SiH2F2 adsorbed on the Si-terminated Mo3Si(110) surface
functional: rev-vdW-DF2
shortest bond from adsorbate Si to surface Mo: 2.60 Å
shortest bond from adsorbate Si to surface Si: 2.75 Å
shortest bond from adsorbate H to surface Mo: 1.81 Å
F-Si bond length within the adsorbate: 1.62 Å
Si-H bond length within the adsorbate: 1.70 Å

O-precovered Mo(110) (8.0 O per nm²) with adsorbed SiH3, simulation cell of 1.12 nm² in the surface plane
functional: rev-vdW-DF2
remark: the layer rearranges into a higher form than its reference, and a lower one may exist; an adsorbed state may be short-lived
shortest bond from adsorbate Si to surface Mo: 2.52 Å
shortest bond from adsorbate H to surface Mo: 1.86 Å
longest Si-H bond length within the adsorbate: 1.72 Å